{"formula": "LaCoGe3", "sg": "I4mm", "case": "-2% biaxial strain in the (001) plane", "xc": "r²SCAN", "average DOS within approximately ±0.2 eV of the Fermi level [states/eV per atom]": 0.329, "energy relative to the unstrained structure [meV per atom]": 10.37, "average in-plane normal stress (+ tensile, − compressive) [GPa]": -4.520}
{"formula": "Ni3Fe", "sg": "I4/mmm", "xc": "r²SCAN", "remark": "doubtful: the average over energy may be far from the value at the Fermi level itself, and can even change the other way", "average DOS within approximately ±0.2 eV of the Fermi level [states/eV per atom]": 0.860}
{"formula": "PtAg3", "sg": "Pm-3m", "case": "at 4 GPa", "xc": "GGA-PBEsol", "remark": "doubtful: the k-mesh, or the interpolation on it, may be too coarse", "average DOS within approximately ±0.2 eV of the Fermi level [states/eV per atom]": 0.300, "Fermi-surface average of vF [10⁵ m/s]": 8.126}
{"formula": "cubic perovskite LaCuO3", "xc": "GGA-PBEsol", "average DOS within approximately ±0.2 eV of the Fermi level [states/eV per atom]": 0.225}
{"formula": "V7Ir", "sg": "Im-3m", "xc": "r²SCAN", "average DOS within approximately ±0.2 eV of the Fermi level [states/eV per atom]": 1.178, "Voigt–Reuss–Hill shear modulus [GPa]": 38.39, "Hill Young's modulus EH [GPa]": 109.0, "elastic modulus C11 [GPa]": 337.7, "elastic modulus C12 [GPa]": 168.7, "elastic modulus C44 [GPa]": 21.19}
{"formula": "MnAg5", "sg": "Cmmm", "xc": "GGA-PBEsol", "average DOS within approximately ±0.2 eV of the Fermi level [states/eV per atom]": 0.394, "spin polarization P close to the Fermi level [%]": -27.20, "maximum local spin moment [μ_B]": 4.133}
{"formula": "WCu2Zn", "sg": "P4/mmm", "xc": "r²SCAN", "average DOS within approximately ±0.2 eV of the Fermi level [states/eV per atom]": 0.335, "Voigt–Reuss–Hill shear modulus [GPa]": 78.28, "Hill Young's modulus EH [GPa]": 205.7, "elastic modulus C11 [GPa]": 317.0, "elastic modulus C12 [GPa]": 117.2, "elastic modulus C13 [GPa]": 149.6}
{"formula": "BiVCl6", "sg": "R-3", "case": "+2% uniaxial strain along [0001]", "xc": "GGA-PBEsol", "average DOS within approximately ±0.2 eV of the Fermi level [states/eV per atom]": 0.700, "spin polarization P close to the Fermi level [%]": 100, "maximum local spin moment [μ_B]": 1.806, "energy relative to the unstrained structure [meV per atom]": 1.104, "uniaxial stress σ (positive in tension) [GPa]": 0.762}